First-principles data

transition structure for formation of MoBr3I and SiH2BrI via gas-phase ligand exchange of MoBr4 with SiH2I2, on the triplet surface by ωB97X-D3(BJ) => d(Si–Br) of the forming bond 2.46 Å, BO_Mayer(Si–Br) of the forming bond 0.71
transition structure for formation of MoHBr3 and SiBr(CH3)3 via gas-phase ligand exchange of MoBr4 with SiH(CH3)3, on the triplet surface by ωB97X-D3(BJ) => d(Si–Br) of the forming bond 2.73 Å, BO_Mayer(Si–Br) of the forming bond 0.38
gas-phase reaction SiBr2I2 + HI → SiBrI3 + HBr by ωB97X-D3(BJ) => bond length r(Si–Br) (reactant 1, reacting bond) 2.19 Å, Mayer bond order of the reacting Si-Br bond in the first reactant 1.24, Si partial charge in the first reactant (Hirshfeld scheme) 0.20 e, internuclear distance of the reacting H–I bond in the second reactant 1.61 Å, H-I Mayer BO (reacting bond, reactant 2) 0.99